Simulation summary

substitutional Sb at a Si dangling-bond site with two C and one N back bonds near the nitrided SiO$_2$/4H-SiC(11$\bar{2}$0) interface, 0.7 Å into the 4H-SiC from interface 1 / HSE (remark: one site in one model; this method missed its lab check) / isotropic Sb-121 hyperfine coupling constant of the atom with the largest spin density, charge state -1: -95.0 MHz